Calculated properties

formula	symmetry	case	method	substitutional energy [eV]
c-Hf3N4	-	Rh_Hf, 1 out of 12	PET-OMat-S (machine-learned potential)	6.23
InAl2	P-3m1	Cd_Al, 1 out of 18	r²SCAN	0.09
Nb3WSi2C6	P3m1	Ga substituting for Si (site 1 of 2), 1 in 6	r2SCAN+SOC	0.37
Cu3SbS4	P-43m	Mg_Cu, 1 out of 12	MACE-MPA-0 (machine-learned potential)	-1.79